Compound & Space group & System & Functional & Remark & Density of states within about 0.4 eV of the Fermi energy [states/eV per atom] \\
\hline
InC & Fm-3m & neutral C vacancy, 32-atom cell & GGA-PBEsol & - & 0.483 \\
zinc-blende SnGe & - & Sb incorporated on the Sn sublattice (Sb$_{\mathrm{Sn}}$), sublattice concentration 1/16 & optB88-vdW & doubtful & 0.128 \\